Computed values

crystal  symmetry  theory  result
NaAlMo2O8  P-3m1, No. 164  r2SCAN meta-GGA  electron band mass 4.20 mₑ
MgCrO4  Cmcm, No. 63  r2SCAN shifted to the HSE06 gap  refractive index along the a axis at 589 nm 2.18; n_b(589 nm) 2.16; refractive index along the c axis at 589 nm 2.19